Compound, Case, Theory, Hirshfeld charge of the iridium atom [e], Hirshfeld charge on the butadiene ligand [e], net Hirshfeld spin population at the Ir site, Hirshfeld spin population on the butadiene ligand
gaseous Ir(C4H6), name: (butadiene)iridium, ωB97X-D3(BJ), 0.06, -0.05, 0.84, 0.16